triclinic Li4RhO4 (P-1) by r2SCAN shifted to the HSE06 gap => direct absorption at 589 nm 24 per μm
monoclinic C4H5LiO2 (C2/c), p-type conduction by r2SCAN + SOC => highest power factor over relaxation time (600 K) 11 ×10¹⁰ W/(m K² s), highest power factor over relaxation time (900 K) 12 ×10¹⁰ W/(m K² s)